First-principles data

Q: What does optB88-vdW give for Al4Se3SH4 (P1, #1) (remark: doubtful: the cell and its end members may not have kept one structure)?
A: The energy relative to the composition-weighted average of AlSeH and AlSH in their P1 forms is 4.087 meV atom⁻¹.